Simulation summary

AuInSeTe in P3m1, No. 156, 4 GPa
functional: TPSS
volume: 28.9 Å³ per atom